{"compound": "orthorhombic Bi2FeO8Sb", "space_group": "Cmmm, No. 65", "method": "DFT-r2SCAN", "volume per atom [Å3/atom]": 13.1}
{"compound": "orthorhombic O9Pb3Ti2Zr(110) slab", "space_group": "Pmm2, No. 25", "system": "a half-occupied layer of O termination above PbTiO, 2 O and PbZrO", "method": "DFT-r2SCAN", "calculated electronic band gap of the surface [eV]": 2.46}
{"compound": "CaZnGe", "space_group": "P-6m2", "system": "(10-10) surface, ending in Zn2Ge over ZnGe2", "method": "DFT-r2SCAN", "vacuum work function [eV]": 4.36}
{"compound": "Sr3Fe2O7", "space_group": "I4/mmm", "system": "(103) surface, ending in O over half a plane of Sr and FeO", "method": "DFT-r2SCAN", "tensile surface stress τ averaged over in-plane directions [N/m]": -0.1}
{"compound": "TiNbFe4", "space_group": "F-43m", "system": "(100) surface, ending in 2 Fe over Nb", "method": "DFT-r2SCAN", "vacuum work function [eV]": 4.09}
{"compound": "monoclinic C16H36Ag2N4O5(20-1) slab", "space_group": "C2, No. 5", "system": "H termination above H and CH5N, from the bulk band edges", "method": "r2SCAN+rVV10", "ionization potential (IP) [eV]": 4.67}
{"compound": "perovskite O3ScY", "system": "Mn_Sc", "method": "DFT-HSE06", "(+/0) thermodynamic transition level above the valence band edge [eV]": 2.23, "(+/0) thermodynamic transition level below the conduction band edge [eV]": 4.10, "(0/−) thermodynamic transition level above the valence band edge [eV]": 3.08, "(0/−) thermodynamic transition level below the conduction band edge [eV]": 3.25}
{"compound": "tetragonal ordered Mg0.4Cd0.6Se(100) slab", "space_group": "I-4m2, No. 119", "system": "Mg2Cd3Se5 termination above Mg2Cd3Se5, from the bulk band edges", "method": "r2SCAN+rVV10", "ionization potential (IP) [eV]": 6.22}